Simulation summary

compound & theory & ideal work of separation [J/m^2] \\
\hline
SrIrO3 on AO-ended BaZrO3 at +0% strain & PBEsol & 3.55 \\
TaC on 1.4 nm HfO2 and 0.4 nm SiO2, oxygen plane with 2 N, contact plane with 3 Ru & PBEsol & 4.73 \\
TiN gate on the HfO2/SiO2 dielectric bilayer (2.4 nm/0.7 nm) with 1 cap-plane scandium, 4 contact-plane tungsten and 2 second-plane oxygen atoms & PBEsol & 4.46 \\
TiC on 2.1 nm HfO2 and 0.7 nm SiO2, oxygen plane with 3 vacant, contact plane with 4 vacant, second plane with 3 N and 1 O & PBEsol rigid separation & 10.9 \\